SnCu₂S₂Se (Imm2, No. 44)
functional: HSE
computed E_gap: 0.66 eV

V3Ru (Cmcm), on the lattice of Ti3Ru
functional: GGA-PBEsol
computed E_gap: 0.00 eV

AcCuSeO6 (P312)
functional: r2SCANh
computed E_gap: 2.10 eV

BaY2O4 (Cmcm)
functional: HSE
computed E_gap: 4.43 eV

Ta2O5 (Cmmm)
functional: rMGGAC
computed E_gap: 2.77 eV
experiment: Ta2O5 (phase not stated): band gap = 3.9 eV

Al₃Ir₂Rh (P4/mmm, No. 123), lattice parameters set to RhNi₂Al₃ values
functional: LDA
computed E_gap: 0.00 eV

Al₂GaCuSc₃Ge₂ (Amm2, No. 38)
functional: HSE
computed E_gap: 0.00 eV

Nb₂Si (P6₃/mmc, No. 194)
functional: HSE
computed E_gap: 0.00 eV